Simulation summary

1. HNTi (F-43m), +4.5% shear, axes [001] and [110]: LDA lowest optical phonon at the zone centre (negative if imaginary) 202.2 cm⁻¹
2. W2InGaO8 (Imm2), at 3 GPa: r2SCAN lowest optical phonon at the zone centre (negative if imaginary) 87.68 cm⁻¹